Simulation summary

formula	system	theory	remark	result
Zr(NEt2)4 adsorbed on hydroxylated α-Al2O3(0001), with 15.3 bridging OH per nm²	0.73 intact molecules per nm²	r2SCAN+rVV10	-	net atoms-in-molecules (Bader) charge on the adsorbate 0.01 e; vacuum level shift upon adsorption 0.01 eV
Mo(C₆H₆)₂/RuO₂(110) adsorption system with a bare substrate	0.85 intact molecules per nm²	r2SCAN+rVV10	partly dissociated, with a bond stretched by over 18%; the slab's magnetism is unchecked; the slab's magnetism is probably much exaggerated; at best metastable, as a reacted form is lower in r2SCAN+rVV10	net atoms-in-molecules (Bader) charge on the adsorbate 1.59 e; Φ(with adsorbate) − Φ(without adsorbate) -2.12 eV; absolute Hirshfeld spin moment of the adsorbate 1.01 μB
adsorbed N atom on NH-precovered Rh(111), NH precoverage 6.0 × 10¹⁴ cm⁻²	cell cross-section 1.01 nm^2	rev-vdW-DF2	the layer rearranges into a higher form than its reference, and a lower one may exist	net QTAIM charge on the adsorbate -0.70 e; change in surface work function after adsorption 0.04 eV; largest harmonic frequency of the adsorbed species 533 cm-1
BuSH adsorbed on amorphous SiO2 with 4.1 Si-CH3 per nm²	coverage 0.69 per nm², intact	r2SCAN+rVV10	one small patch, and a learned potential made the glass	net atoms-in-molecules (Bader) charge on the adsorbate 0.03 e; vacuum level shift upon adsorption 0.12 eV
AlH₃Cl on Ru(0001)	-	rev-vdW-DF2	-	net QTAIM charge on the adsorbate 0.25 e; ΔWF on adsorption, 1.02 nm² per adsorbate 0.36 eV; largest harmonic frequency of the adsorbed species 1728 cm-1
Mo(CH3C(CH2)(CH3)N)((CH3)3CN)(N(CH3)2)2 adsorbed on Mo/N-terminated β-Mo2N(001)	-	rev-vdW-DF2	-	net QTAIM charge on the adsorbate -1.75 e; ΔWF on adsorption, 1.62 nm² per adsorbate -0.80 eV; largest harmonic frequency of the adsorbed species 3171 cm-1
CCCCC on the Al-terminated (001) surface of θ-phase CuAl₂	-	rev-vdW-DF2	the surface itself rearranges	net QTAIM charge on the adsorbate -3.48 e; ΔWF on adsorption, 1.46 nm² per adsorbate 0.17 eV; largest harmonic frequency of the adsorbed species 1823 cm-1
SF₆ on O-precovered Mo(110) (half monolayer, threefold hollows, 2×1 periodicity)	0.89 intact molecules per nm²	r2SCAN+rVV10	at best metastable, as a reacted form is lower in r2SCAN+rVV10	net atoms-in-molecules (Bader) charge on the adsorbate -0.04 e; Φ(with adsorbate) − Φ(without adsorbate) -0.21 eV
HCl adsorbed on monolayer WSe₂ (freestanding)	0.66 intact molecules per nm²	r2SCAN+rVV10	-	net atoms-in-molecules (Bader) charge on the adsorbate -0.03 e; vacuum level shift upon adsorption 0.25 eV
HNMe2 adsorbed on Ir(111), with a quarter layer of O in fcc hollows (2×2)	0.98 intact molecules per nm²	r2SCAN+rVV10	-	net atoms-in-molecules (Bader) charge on the adsorbate 0.26 e; Φ(with adsorbate) − Φ(without adsorbate) -1.19 eV
SiCl₂N(C(CH₃)(NCH(CH₃)₂))(CH(CH₃)₂) adsorbed on a CoSi₂(111) slab terminated by Si atoms	-	rev-vdW-DF2	-	net QTAIM charge on the adsorbate -0.33 e; ΔWF on adsorption, 1.49 nm² per adsorbate -0.95 eV; largest harmonic frequency of the adsorbed species 3122 cm-1
C₂H₄ on the wurtzite ZnO(10-10) facet, hydroxylated with 3.0 terminal and 3.0 bridging OH per nm² and carrying 3.0 H₂O per nm²	0.75 intact molecules per nm²	r2SCAN+rVV10	-	net atoms-in-molecules (Bader) charge on the adsorbate 0.01 e; vacuum level shift upon adsorption -0.06 eV